First-principles data

According to DD-r2SCANH with spin-orbit coupling, tetragonal ordered MgTe0.2Se0.8 (I4/mmm) has a calculated VBM–CBM gap of 2.57 eV.
According to HSE06, Ga3HfSe3S2 (P3m1) has a calculated minimum direct band gap of 1.80 eV and a calculated band gap with SOC of 1.11 eV.